Simulation summary

SrLi4P2 (space group R-3m) was studied in r2SCAN meta-GGA, where its enthalpy of formation equals -1.0 eV atom⁻¹.

Within PBEsol+D3(BJ), Ga3Al5As4Bi4 (space group R3m, No. 160) (remark: doubtful: it includes the strain energy of another functional's geometry) is found to have an enthalpy of formation of 0.0 eV atom⁻¹.

Within HSE06 hybrid DFT, AgNiP (space group F-43m, No. 216) (remark: doubtful: it includes the strain energy of another functional's geometry) is found to have an enthalpy of formation of 0.1 eV atom⁻¹.

Ta3NbTi2C6 (space group P3m1, No. 156) was studied in r2SCAN meta-GGA, where its enthalpy of formation equals -0.9 eV atom⁻¹.

Within DFT-LDA, NaAgBr2 (space group R-3m, No. 166) is found to have an enthalpy of formation of -1.3 eV atom⁻¹.

Within r2SCAN+rVV10, Zr2SSe2Te (space group P3m1) (remark: doubtful: it includes the strain energy of another functional's geometry) is found to have an enthalpy of formation of -1.5 eV atom⁻¹.

HfNb3N4 (space group Pmm2) was studied in MACE-MPA-0 (machine-learned potential), where its enthalpy of formation equals -1.3 eV atom⁻¹.

GaAlP2 (space group I-42d, No. 122) was studied in rSCAN, where its enthalpy of formation equals -0.6 eV atom⁻¹.

Within r2SCAN meta-GGA, CsRbH2Te2 (space group Pm, No. 6) is found to have an enthalpy of formation of -0.7 eV atom⁻¹.

Cs2Ag2TiS4 (space group C222, No. 21) was studied in HSE06 hybrid DFT, where its enthalpy of formation equals -1.1 eV atom⁻¹.

Within vdW-DF2, Sc2PdAg (space group Fm-3m, No. 225) is found to have an enthalpy of formation of -0.6 eV atom⁻¹.

AuMgBi (space group R-3m, No. 166) was studied in DFT (PBEsol), where its enthalpy of formation equals -0.3 eV atom⁻¹.

Within MS0, LuGaO3 (space group R-3c) is found to have an enthalpy of formation of -2.8 eV atom⁻¹.

Mg3AlGaO6 (space group R3m, No. 160) was studied in BLYP, where its enthalpy of formation equals -2.7 eV atom⁻¹.

Within HSE06 hybrid DFT, AlAgCu2 (space group P4mm, No. 99) (remark: doubtful: it includes the strain energy of another functional's geometry) is found to have an enthalpy of formation of -0.1 eV atom⁻¹.

Within DFT (PBEsol), BeHg3Se2Te2 (space group Pmm2, No. 25) is found to have an enthalpy of formation of -0.2 eV atom⁻¹.

Within AM05, Sr2MgIn3 (space group Cm) is found to have an enthalpy of formation of -0.5 eV atom⁻¹.

Within HSE06+D3(BJ), ZrSn3Se8 (space group P2/m) is found to have an enthalpy of formation of -0.7 eV atom⁻¹.

BaCaSe6 (space group Amm2) was studied in r2SCAN meta-GGA, where its enthalpy of formation equals -1.0 eV atom⁻¹.

TaW2Nb (space group C2/m) was studied in DFT (PBEsol), where its enthalpy of formation equals -0.1 eV atom⁻¹.

Sc5AuS8 (space group F-43m, No. 216) was studied in DFT-LDA, where its enthalpy of formation equals -1.8 eV atom⁻¹.

Y5SbAs4 (space group Immm, No. 71) was studied in AM05 (remark: doubtful: it includes the strain energy of another functional's geometry), where its enthalpy of formation equals -1.4 eV atom⁻¹.

Ge2C3 (space group I-4m2) was studied in MACE-MPA-0 (machine-learned potential), where its enthalpy of formation equals 0.7 eV atom⁻¹.

K2RhO2F (space group P-3m1, No. 164) was studied in SOGGA11, where its enthalpy of formation equals -1.1 eV atom⁻¹.